Q: What does DFT (r2SCAN) give for the (010) surface of Ag2HgSnTe3S (Cm) (remark: on (010), C next to Ag, H to Ag and Te)?
A: The r2SCAN activation energy for dissociation of adsorbed CH4 is 2.21 eV, the ΔE‡_diss from CH4(g) (r²SCAN) is 2.096 eV and the E_TS(CH4 dissociation, r²SCAN) is 2.10 eV.

Task: estimate the DFT (r2SCAN) result for the (100) face of Ba2Pd5Ge4 (Cmce, No. 64).
Answer: surface energy σ 0.79 J/m2

Q: What does DFT (r2SCAN) give for the (100) surface of Ce3GaC (Pm-3m)?
A: The surface energy σ is 0.83 J/m2.

Task: estimate the DFT (r2SCAN) result for SrHf3N4 (R-3m, No. 166).
Answer: V/N 12.8 Å3/atom

Task: estimate the DFT (r2SCAN) result for Sc3TiNi4 (P4/mmm, No. 123).
Answer: magnetic moment 0.00 μ_B/atom

Task: estimate the DFT (r2SCAN) result for ZrSnO4 (Cmmm, No. 65).
Answer: static dielectric constant ε_0 18.4

Task: estimate the DFT (r2SCAN) result for CaNi5Zn7 (Imm2, No. 44).
Answer: V/N 13.5 Å3/atom

Task: estimate the DFT (r2SCAN) result for the (021) face of Ca3PdGe3 (Cmcm, No. 63) (remark: on (021), next to Pd).
Answer: r2SCAN activation energy for dissociation of adsorbed H2 0.07 eV and E_TS(H2 dissociation, r²SCAN) -0.08 eV